DFT results

[PBEsol on r2SCAN+rVV10 geometries] hexagonal wurtzite Al₀.₆₇Sc₀.₃₃N(0001) slab between the Ti-terminated (111) surfaces of two TiN electrodes shorted together, 8 cation planes thick, ordered alloy with zigzag chains of the rarer cation, rock-salt TiN strained to fit the film, abrupt single-domain model, with 2/3 N added for each outermost cation at its top interface, polarized away from the top interface (remark: not checked against measurements; the electrode is strained by up to 5.6%; an electrode reconstructed; includes any change in the interface's reconstruction): excess-N formation energy E_f relative to the stoichiometric interface (μN from N₂ at 0 K, uncorrected) = -0.90 eV per N added
[LDA on r2SCAN+rVV10 geometries] a shorted capacitor of wurtzite Al0.67Sc0.33N (0001) between Al(111) electrodes, 8 cation planes thick, ordered alloy with zigzag chains of the rarer cation, fcc Al strained to fit the film, abrupt single-domain model, with 1/3 N added for each outermost cation at its top interface, polarized away from the top interface (remark: not checked against measurements; an electrode reconstructed; an electrode reconstructed in the reference capacitor; includes any change in the interface's reconstruction): excess-N formation energy E_f relative to the stoichiometric interface (μN from N₂ at 0 K, uncorrected) = -2.88 eV per N added